DFT results

Crystal; Space group; System; Method; Result; experimental value
GaScN2; P3m1, trigonal; in the unit cell of GaAlN2; r2SCAN; lowest q = 0 optical phonon frequency ν_opt (minus sign if imaginary) 111.6 cm-1; -
LuGe2TaO6; Fm-3m, cubic; -; PBEsol; "lowest q = 0 optical phonon frequency ν_opt (minus sign if imaginary) -266.0 cm-1; relative permittivity εr (electronic contribution, averaged over directions) 8.402"; -
In4TeSe2S; R3m; -; LDA; lowest q = 0 optical phonon frequency ν_opt (minus sign if imaginary) 22.13 cm-1; -
ZnSn3O4; I4mm; -; PBE+U+D3(BJ)-ATM; lowest q = 0 optical phonon frequency ν_opt (minus sign if imaginary) 79.55 cm-1; -
zinc-blende AlP; F-43m; +3.38% shear strain between [110] and [001]; PET-OMAD-S (machine-learned potential); lowest q = 0 optical phonon frequency ν_opt (minus sign if imaginary) 427.9 cm-1; -
Ag2Cd; I4/mmm, tetragonal; -; PBEsol; lowest q = 0 optical phonon frequency ν_opt (minus sign if imaginary) 126.5 cm-1; -
Cd2Be2S3Te; P3m1, trigonal; -; MACE-MPA-0 (machine-learned potential); lowest q = 0 optical phonon frequency ν_opt (minus sign if imaginary) 23.93 cm-1; -
zinc-blende CdTe; F-43m; +1.6% uniaxial strain along [001]; Stillinger-Weber (force field); lowest q = 0 optical phonon frequency ν_opt (minus sign if imaginary) 167.9 cm-1; -
Si3Sn; P-4m2, tetragonal; -; GFN1-xTB (tight binding); lowest q = 0 optical phonon frequency ν_opt (minus sign if imaginary) 73.47 cm-1; -
PbFCl; P6_3/mmc, hexagonal; -0.5% uniaxial strain parallel to [0001]; PBE; "lowest q = 0 optical phonon frequency ν_opt (minus sign if imaginary) 27.31 cm-1; relative permittivity εr (electronic contribution, averaged over directions) 4.549; zero-frequency electronic refractive index (directional average) 2.133; optical anisotropy Δn (ne − no) -0.004"; unstrained PbFCl (P4/nmm): refractive index = 2.15 (single crystal, at 420 nm)
HfWMo2N4; P2/m; -; SevenNet-l3i5 (machine-learned potential); lowest q = 0 optical phonon frequency ν_opt (minus sign if imaginary) -94.37 cm-1; -
ScBN2; P3m1, trigonal; -; PBE; "lowest q = 0 optical phonon frequency ν_opt (minus sign if imaginary) 29.60 cm-1; relative permittivity εr (electronic contribution, averaged over directions) 7.615; zero-frequency electronic refractive index (directional average) 2.760; optical anisotropy Δn (ne − no) -0.169"; -
LiPtGa2; Fm-3m, cubic; -; MACE-MPA-0 (machine-learned potential); lowest q = 0 optical phonon frequency ν_opt (minus sign if imaginary) 119.2 cm-1; -
Sc3BSn; Pm-3m, cubic; uniaxial [111] strain of +2%, laterally clamped; PBE; lowest q = 0 optical phonon frequency ν_opt (minus sign if imaginary) 112.8 cm-1; -
BN; P-6m2, hexagonal; -; LDA; lowest q = 0 optical phonon frequency ν_opt (minus sign if imaginary) 52.63 cm-1; -
Ru2Cu; Fm-3m, cubic; -; PBE; lowest q = 0 optical phonon frequency ν_opt (minus sign if imaginary) 101.7 cm-1; -